Q: What does HSEsol give for GaCuGeS<sub>4</sub> [I-4]?
A: The net spin moment is 0.00 μB/atom.

Q: What does r2SCAN+rVV10 give for Hg<sub>2</sub>LiCsBr<sub>6</sub> [P-1]?
A: The E<sub>form</sub> is -1.08 eV/atom.

Q: What does r2SCAN+rVV10 give for HgTl<sub>2</sub>GeTe<sub>4</sub> [I-42m]?
A: The E<sub>form</sub> is -0.24 eV/atom.

Q: What does r²SCAN give for Sn<sub>4</sub>PtCs [I4/mcm]?
A: The cell volume per atom is 32.6 A^3/atom.